K1 Rb1 S1 (010) (Pnma, No. 62), film thickness 9.9 Å | N12-SX | calculated min. direct gap: 2.407 eV
Pt4 S5 Se5 Zr1 (Cm, No. 8), 2D sheet, 1-layer | r2SCAN+D3(BJ)-ATM | calculated min. direct gap: 1.235 eV